Simulation summary

formula & system & theory & average distance between the defect C atom and 2 neighboring O atoms [Å] \\
\hline
baddeleyite-type HfO2 & C interstitial defect, charge state +2, C1 symmetry & PBEsol at r²SCAN's lattice & 1.325 \\